[GGA-PBE] monoclinic tantalum diarsenide (No. 12): atomic volume = 18.3 Å^3/atom